Computed values

With G0W0 from r2SCAN, with the vacuum from r2SCAN, we obtain for the (001) face of Ba₁₂TiO₂₀ (P4̄) (remark: from the mean of two faces 0.8 eV apart; the crystal distorts in a learned potential) an E_vac − E_CBM (G_0W_0) of 0.16 eV and a G0W0 ionization potential of the most stable surface of 3.87 eV.
With band alignment in G0W0 (on r2SCAN's bands), we obtain for the (110) surface of Mg3ZnTe4 (P-43m) (atoms: as cut, against: water) (remark: from the mean of two faces 0.4 eV apart) an E_vac − E_CBM (G_0W_0) of 2.77 eV, a CBM energy above the H⁺/H₂ redox level at pH 7 (G₀W₀) of 1.26 eV, an E(O2/H2O) − E_VBM (G0W0, pH 7) of 1.00 eV and a minimum band-edge margin for straddling the water redox potentials at neutral pH at the G₀W₀ level of 1.00 eV.